Simulation summary

* orthorhombic ZrVH₃ in Cmcm, no. 63: DFT (PBEsol) net magnetic moment μ 0.12 μ_B/atom
* monoclinic Mn₉CdZn₂O₁₆ in C2, no. 5: r2SCAN meta-GGA net magnetic moment μ 0.18 μ_B/atom